Calculated properties

Within PBEsol, a Zr2Ag3(100) slab [P4/nmm, No. 129] (d_slab = 7.0 Å) is found to have a surface energy of 1.83 J/m2.
a MgLa2Al(110) slab [P4/mmm, No. 123] (d_slab = 10.7 Å) was studied in HSE06 (remark: doubtful: it includes the strain energy of another functional's geometry), where its surface energy equals 0.89 J/m2.
an alpha-zirconium monosilicide(110) slab [Pnma, No. 62] (d_slab = 9.9 Å) was studied in r2SCAN+SOC, where its surface energy equals 1.87 J/m2.
The (110) surface of TiMo8 [I4/mmm] (13.3 Å film) was studied in LDA (VWN) (remark: doubtful: it includes the strain energy of another functional's geometry), where its surface energy equals 3.21 J/m2.
a ZrIrP(10-10) slab [P-62m, No. 189] (d_slab = 22.1 Å) was studied in PET-MAD-S 1.6 (machine-learned potential), where its surface energy equals 2.30 J/m2.
Within PET-OMat-S (machine-learned potential), a NiAgBi2(11-20) slab [P-3m1, No. 164] (d_slab = 12.9 Å) is found to have a surface energy of 0.57 J/m2.
Within HSE06, an Y2ZrZn3(10-10) slab [P-3m1, No. 164] (d_slab = 8.4 Å) (remark: doubtful: it includes the strain energy of another functional's geometry) is found to have a surface energy of 1.34 J/m2.
Within N12-SX, the (010) surface of AgInTe2 [Pna21] (9.1 Å film) (remark: doubtful: it includes the strain energy of another functional's geometry) is found to have a surface energy of 0.20 J/m2.
The (010) surface of Sr2PbSnO6 [P21/c] (5.9 Å film) was studied in PBEsol, where its surface energy equals 0.95 J/m2.
a Na2LiPSe4(100) slab [I-4, No. 82] (d_slab = 3.6 Å) was studied in HSE06, where its surface energy equals 0.24 J/m2.
Within HSE06, a C14 MgIr2(10-10) slab (d_slab = 4.5 Å) (remark: doubtful: it includes the strain energy of another functional's geometry) is found to have a surface energy of 1.98 J/m2.
The (001) surface of Li2O [P42/mnm] (9.2 Å film) was studied in PBEsol, where its surface energy equals 1.22 J/m2.
Within r²SCAN, an ordered CoSn0.5Ge0.5(010) slab [P2_1/c, No. 14] (d_slab = 9.4 Å) is found to have a surface energy of 1.57 J/m2.
The (101) surface of Pt4GaSn [P4/mmm] (6.8 Å film) was studied in r²SCAN, where its surface energy equals 1.00 J/m2.
Within r²SCAN, a B2 PtAl(110) slab (d_slab = 10.8 Å) is found to have a surface energy of 1.07 J/m2.
a Ni3Ge2(0001) slab [R-3m, No. 166] (d_slab = 12.2 Å) was studied in SevenNet-l3i5 (machine-learned potential), where its surface energy equals 1.43 J/m2.